Computed values

formula; method; breaking Ti-O bond distance at the TS [Å]; imaginary frequency of the transition state (magnitude, rigid slab) [cm^-1]; q_ads(TS), net Bader charge [e]; ZPE correction to the forward barrier [eV]
adsorbed-state dissociation Ti(CH3CH(CH3)O)* → Ti* + CH3CH(CH3)O* on TiN(100) terminated by both N and Ti; rev-vdW-DF2; 4.05; 80; -0.05; -0.02